DFT results

r2SCAN meta-GGA run on Nb₃VRu [C2/m, No. 12] finished: ħω_p (intraband, unscreened) = 5.12 eV, minimum unscreened plasma energy over polarizations = 4.34 eV, lowest plasmon excitation energy = 10.93 eV, localized surface plasmon resonance quality factor −ε_1/ε_2 at 633 nm = 0.20, solar absorptance of an opaque sample = 33 %, T_vis of a 10 nm film = 14 %
r2SCAN+rVV10 run on Cs₂K₃CuSb₂ [R-3m, No. 166] finished: shortest Cu–Sb bond length = 2.50 Å, shortest K–Sb bond length = 3.50 Å, shortest Cs–Cu bond length = 3.60 Å, nearest-neighbour spacing d(K–K) = 3.77 Å
r2SCAN+rVV10 run on NaMgSbSe₃ [P2₁/m, No. 11] finished: Sb 5s electron count per atom (filled states) = 1.9, barycentre of the filled part of the Sb 5s band referenced to the valence band edge E_v = -8.22 eV, Sb 5p electron count per atom (filled states) = 2.4, Se 4p electron count per atom (filled states) = 5.0, barycentre of the filled part of the Se 4p band referenced to the valence band edge E_v = -2.50 eV
r2SCAN meta-GGA run on Y₃Rh₉In₃Si₂ [P-62m, No. 189] finished: real permittivity ε′ at 633 nm = -3.5, imaginary part of the dielectric constant at a wavelength of 633 nm = 20
r2SCAN meta-GGA run on Na₃Mg₂H₇ [I4/mmm, No. 139] finished: formation energy relative to the convex hull = 16 meV per atom, E_coh per atom = 2.20 eV per atom, crystallographic density D_x = 1.46 g/cc
r2SCAN meta-GGA run on YScZn [I4mm, No. 107] finished: ħω_p (intraband, unscreened) = 2.41 eV, lowest plasmon excitation energy = 12.92 eV, localized surface plasmon resonance quality factor −ε_1/ε_2 at 633 nm = 0.00, solar absorptance of an opaque sample = 45 %, T_vis of a 10 nm film = 28 %, avg. Im ε_inter for λ from 800 to 2500 nm = 35
r2SCAN meta-GGA run on Ba2MgGa4Sn3 [P-4m2] finished: lightness in the CIE L*a*b* color space = 81, color coordinate a* = 0.00, CIE b* = -1, CIELAB chroma = 1
r2SCAN meta-GGA run on CaIrZn [Imma] finished: ΔH_f = -0.48 eV per atom
r2SCAN meta-GGA run on Zr₃Ir₂CuZnAl₂ [Amm2, No. 38] finished: real permittivity ε′ at 633 nm = -0.49, imaginary part of the dielectric constant at a wavelength of 633 nm = 25
r2SCAN meta-GGA run on Pd8GeP2 [C2/m] finished: Drude plasma energy ħΩ_p = 4.29 eV, rms band velocity at the Fermi level = 5.37 ×10⁵ m/s, ρ·λ = 15.1 ×10⁻¹⁶ Ω m², lowest free-carrier plasma energy = 3.46 eV, largest intraband plasma frequency = 4.74 eV, resistivity–mean free path product along the best axis = 13.1 ×10⁻¹⁶ Ω m²
r2SCAN meta-GGA run on MnNi6In [P4/mmm] finished: Mn atomic magnetic moment μ(Mn) = 3.53 Bohr magnetons, In atomic magnetic moment μ(In) = -0.03 Bohr magnetons
r2SCAN meta-GGA run on AgSbOS [Pbcm, No. 57], 121Sb nuclear gamma resonance (NGR) spectrum finished: average isomer shift relative to InSb = -6.06 mm/s
r2SCAN with spin–orbit coupling run on K₄U₅O₁₅(TeO₃)₂ [P-1, No. 2] finished: SOC-induced valence-band spin splitting = 0.00 meV, valence-band linear Rashba/Dresselhaus spin-splitting coefficient = 0.00 eV Å, conduction-band spin splitting Δ_c = 0.00 meV, coefficient α of the linear-in-k spin splitting in the conduction band = 0.00 eV Å
HSE06 hybrid DFT run on C₂₆H₂₈Cl₂CuN₄O₈ [P-1, No. 2] finished: computed smallest direct gap = 3.66 eV
r2SCAN+rVV10 run on TlPb₂LaS₄ [P2/m, No. 10] finished: formation energy relative to the convex hull = 58 meV per atom, E_coh per atom = 4.29 eV per atom, crystallographic density D_x = 6.80 g/cc, formation energy with SOC = -1.071 eV per atom
r2SCAN meta-GGA run on PtAu₂Zn₃ [C2/c, No. 15] finished: Drude plasma energy ħΩ_p = 6.68 eV, rms band velocity at the Fermi level = 9.51 ×10⁵ m/s, ρ·λ = 11.1 ×10⁻¹⁶ Ω m², lowest free-carrier plasma energy = 6.03 eV, largest intraband plasma frequency = 7.11 eV, resistivity–mean free path product along the best axis = 10.1 ×10⁻¹⁶ Ω m²
r2SCAN meta-GGA run on Sc5Ru4Ir [P4/mmm] finished: average net Bader charge per Sc atom = 1.51 e, average net Bader charge per Ru atom = -1.47 e, average net Bader charge per Ir atom = -1.65 e
r2SCAN+U shifted to the HSE06 gap run on K2NiPd2O6 [C2/m] finished: direct absorption onset at α = 1 μm⁻¹ = 2.85 eV, computed onset energy in excess of the band gap E_g = 0.03 eV, direct absorption onset at α = 10 μm⁻¹ = 3.37 eV, direct optical absorption coefficient α at λ = 589 nm = 0.00 per μm, limiting efficiency of a 0.5-micrometre-thick solar cell based on the direct absorption spectrum = 6.0 %
r2SCAN+U run on Eu₂Mn(BO₃)₂ [C2/m, No. 12] finished: density-of-states mass of conduction electrons = 0.52 mₑ, conduction-band effective DOS at room temperature = 9.4e+18 cm^-3, CB1–CB2 separation within the CBM spin channel = 0.87 eV, separation between the spin-up and spin-down conduction band minima = 0.62 eV, m_h = 12 mₑ, m_h* (DOS) = 13 mₑ
r2SCAN+rVV10 run on AgMgSn₂Te₄ [P2/m, No. 10] finished: mean Bader atomic volume of silver = 20.8 Å^3, mean Bader atomic volume of magnesium = 7.0 Å^3, mean Bader atomic volume of tin = 24.0 Å^3, mean Bader atomic volume of tellurium = 37.2 Å^3
r2SCAN+U run on FeSc2VO6 [P1] finished: conduction-band effective mass = 28.00 mₑ
r2SCAN meta-GGA run on SrCaMgIn [F-43m] finished: In 5s electron count per atom (filled states) = 1.6, occupied In 5s band center relative to the Fermi level = -5.15 eV, In 5p electron count per atom (filled states) = 3.6, occupied In 5p band center relative to the Fermi level = -1.15 eV
r2SCAN meta-GGA run on RhPtSb [F-43m] finished: Sb 5p electron count per atom (filled states) = 3.2, occupied Sb 5p band center relative to the Fermi level = -5.33 eV
r2SCAN meta-GGA run on CoZn₆ [Cmmm, No. 65] finished: shortest Co–Zn bond length = 2.52 Å, nearest-neighbour spacing d(Zn–Zn) = 2.53 Å
r2SCAN meta-GGA run on SmPt₃B [P4mm, No. 99] finished: absorptive part of the interband relative permittivity at 0.5 eV = 12, absorptive part of the interband relative permittivity at 0.75 eV = 23, absorptive part of the interband relative permittivity at 1 eV = 33, absorptive part of the interband relative permittivity at 1.25 eV = 34, absorptive part of the interband relative permittivity at 1.5 eV = 35, absorptive part of the interband relative permittivity at 2 eV = 36
r2SCAN meta-GGA run on TiPd8Zn2 [C2/m] finished: shortest Pd–Zn bond length = 2.59 Å, shortest Ti–Pd bond length = 2.64 Å
r2SCAN meta-GGA run on Ta₅WMn₄ [P4/mmm, No. 123] finished: Fermi-level density of states = 0.51 per eV per atom
r2SCAN meta-GGA run on LaRhSe [P3m1, No. 156] finished: ħω_p (intraband, unscreened) = 1.57 eV, minimum unscreened plasma energy over polarizations = 1.10 eV, lowest plasmon excitation energy = 13.04 eV, solar absorptance of an opaque sample = 55 %, T_vis of a 10 nm film = 29 %, width of the photon-energy range with hyperbolic dispersion = 0.00 eV
r2SCAN meta-GGA run on YNb₃S₆ [P6₃/mcm, No. 193] finished: band gap pressure coefficient = 5.6 meV/GPa, computed band-gap deformation potential dE_g/d ln V = -0.51 eV, computed hydrostatic deformation potential of the lowest direct gap (dE/d ln V) = -1.48 eV, inverse volume compressibility = 91.4 GPa
r2SCAN meta-GGA run on ZrSnSb [Fddd, No. 70] finished: ΔH_f = -0.43 eV per atom
HSE06 hybrid DFT run on Cs₃KIn₂Br₆ [C2/m, No. 12] finished: computed smallest direct gap = 4.01 eV, computed band gap including spin-orbit coupling = 3.67 eV
r2SCAN+rVV10 run on Ba3PdAs [P21/c] finished: Fermi-level density of states = 0.39 per eV per atom